Simulation summary

Sn<sub>2</sub>Na<sub>2</sub>O<sub>3</sub> in No. 166 / DFT (PBE) / density ρ: 4.179 g cm⁻³ / average nearest-neighbor distance: 2.285 Å / a: 5.987 Å / unit cell dimension c: 12.72 Å / mean bond length between the Na site and its 6 nearest neighbours: 2.865 Å
ordered Sr<sub>0.5</sub>Ca<sub>0.5</sub>Te in No. 166 / DFT-LDA / formation energy from the elements: -1.7 eV per atom
IrFe in No. 166 / DFT (PBEsol) / magnetic moment per atom: 0.0 μB per atom
Pb<sub>6</sub>SSe<sub>3</sub>Te<sub>2</sub> in No. 156 / MACE-MPA-0 (machine-learned potential) / cell volume per atom: 31 Å³ per atom
WZ GaAs, +3.6% axial strain along [11-20] at fixed cross-section / GFN1-xTB (tight binding) / lowest ω<sub>opt</sub>(Γ) (< 0 if imaginary): 48.64 cm^-1
ordered Hf<sub>0.25</sub>Zr<sub>0.5</sub>Ti<sub>0.25</sub>O<sub>2</sub> in No. 115, under 8 GPa / DFT (PBE) / a: 3.528 Å / unit cell dimension c: 10.29 Å / density ρ: 6.957 g cm⁻³ / average nearest-neighbor distance: 2.026 Å / smallest first-neighbour distance of zirconium: 2.036 Å / distance from zirconium to the furthest atom in its first coordination sphere: 2.047 Å
ferrite (Fe), biaxial ε<sub>∥</sub> = -1.5%, (001) plane / EAM (force field) / strain energy E<sub>s</sub>: 3.394 meV per atom / average of the two in-plane principal stresses (tension taken as positive): -3.040 GPa
AgIn in P4/mmm, -0.5% biaxial strain in the (100) plane / DFT (PBEsol) / lowest ω<sub>opt</sub>(Γ) (< 0 if imaginary): 77.88 cm^-1